DFT results

formula  theory  remark  rate constant k(25 °C) per path for descent of the step by the exchange mechanism [s⁻¹]  rate constant k(100 °C) per path for descent of the step by the exchange mechanism [s⁻¹]  rate constant k(250 °C) per path for descent of the step by the exchange mechanism [s⁻¹]  rate constant k(400 °C) per path for descent of the step by the exchange mechanism [s⁻¹]
single zirconium adatom at an A-type step, with its square microfacet, on Al(111)  transition-state theory on r2SCAN+rVV10  this method missed its lab check on barriers; the adatom is metastable, as it's lower once it enters or rearranges the surface; the prefactor is assumed, and may be tenfold off  9e+08  4.2e+09  2.5e+10  6.6e+10
lone Pt adatom on stepped Ti(0001) at the B step (triangular microfacet)  transition-state theory on RPBE with PBEsol's prefactor  the same calculation in r2SCAN+rVV10 missed its lab check on barriers; the prefactor is assumed, and may be tenfold off  32000  1.2e+06  7.3e+07  7.2e+08